At the MS1 level, a (001) slab of Ir4Cr in I4/m, No. 87 (9.4 Å slab) shows a total magnetic moment per atom of 0.44 μB per atom.